Calculated properties

Compound  Space group  System  Functional  Remark  Surface energy σ [J/m2]  experiment
triclinic K$_{2}$PbOTe  P$\bar{1}$  (1 0 0) slab  DFT (r2SCAN)  -  0.14  -
trigonal Pt$_{3}$AgSn$_{4}$  P$\bar{3}$m1  (10$\bar{1}$1) slab  DFT (r2SCAN)  -  0.95  -
LiCdAl3As4  P-43m  (221) surface  DFT (r2SCAN)  may be polar  0.92  -
cubic Fe$_{2}$PtSi  F$\bar{4}$3m  (3 3 1) slab  DFT (r2SCAN)  -  1.71  -
trigonal Al$_{2}$GeS$_{2}$  P$\bar{3}$m1  (0001) slab  r2SCAN+D4  -  0.10  -
orthorhombic LiMg$_{2}$Te$_{2}$I  Cmc2$_{1}$  (0 1 0) slab  r2SCAN+rVV10  -  0.29  -
monoclinic LaNi$_{2}$In$_{2}$  C2/m  (1 0 0) slab, spin-paired calculation  DFT (PBEsol)  -  1.07  -
L12 YAl$_{3}$  Pm$\bar{3}$m  (2 1 1) slab  DFT (r2SCAN)  -  1.11  -
Rb4AsCl3  P21  (001) surface  r2SCAN+rVV10  -  0.17  -
In16SnSe7S16  Cmm2  (201) surface  DFT (r2SCAN)  may be polar  0.42  -
Cr  Im-3m  (321) surface  DFT (r2SCAN)  -  2.95  Cr (Im-3m): mean surface energy = 2.3 J/m² (at the melting point)
hexagonal V$_{2}$Mn$_{3}$As$_{3}$  P6$_{3}$/mcm  (11$\bar{2}$2) slab  r2SCAN+rVV10  -  1.01  -
HfN2  I4/mcm  (213) surface  DFT (r2SCAN)  -  1.92  -
hexagonal Al$_{2}$O$_{3}$  P6$_{3}$/mmc  (10$\bar{1}$0) slab  DFT (r2SCAN)  -  1.69  Al2O3 (phase not stated): mean surface energy = 0.905 J/m² (face)
tetragonal Li$_{7}$CuGa$_{8}$Te$_{16}$  P$\bar{4}$  (1 1 2) slab  DFT (r2SCAN)  -  0.36  -
tetragonal Sr$_{3}$LaAl$_{2}$Ta$_{2}$O$_{12}$  P$\bar{4}$m2  (1 0 1) slab  DFT (r2SCAN)  -  1.07  -
tetragonal ordered CdTe$_{0.5}$S$_{0.5}$  P$\bar{4}$m2  (1 1 0) slab  r2SCAN+rVV10  -  0.48  -
monoclinic Li$_{2}$CuAl$_{3}$Ge$_{6}$N$_{12}$  Pc  (1 1 0) slab  DFT (r2SCAN)  may be polar  2.04  -
orthorhombic Li$_{2}$MgNi$_{2}$CuAs$_{3}$  Amm2  (1 4 0) slab, spin-paired calculation  DFT (r2SCAN)  -  0.93  -
La2Pd12P7  P-6  (20-21) surface  r2SCAN+rVV10  -  1.31  -
tetragonal CaPdAl$_{6}$  P4/mmm  (1 0 2) slab  DFT (r2SCAN)  -  1.09  -
TiMoC2  R3m  (10-11) surface  DFT (r2SCAN)  -  3.40  -
trigonal MgTiV$_{4}$O$_{9}$  P$\bar{3}$  (01$\bar{1}$3) slab  DFT (r2SCAN)  -  1.49  -
cubic ZnIn$_{2}$Se$_{2}$S$_{2}$  F$\bar{4}$3m  (2 1 0) slab  DFT (r2SCAN)  -  0.39  -
Pb2Sc5Zr2N6  P63/mmc  (0001) surface  r2SCAN+rVV10  -  0.50  -
tetragonal BaIr$_{2}$P$_{4}$  I4/mmm  (1 0 0) slab  DFT (r2SCAN)  -  0.70  -
rhombohedral CsHfReN$_{4}$  R$\bar{3}$m  (0001) slab  r2SCAN+rVV10  -  0.20  -
Au5Zn  R32  (11-20) surface  DFT (r2SCAN)  -  0.85  -
monoclinic CsAlSe$_{2}$  C2/c  (0 0 1) slab  DFT (r2SCAN)  -  0.19  -
rhombohedral Zr$_{30}$In$_{5}$CBi$_{18}$  R$\bar{3}$m  (10$\bar{1}$1) slab  DFT (r2SCAN)  -  1.13  -
tetragonal CuAlBPN$_{4}$  I$\bar{4}$  (1 0 0) slab  r2SCAN+rVV10  -  2.71  -
cubic Ti$_{16}$Ru$_{15}$Te  Fm$\bar{3}$m  (1 1 1) slab  DFT (r2SCAN)  -  2.32  -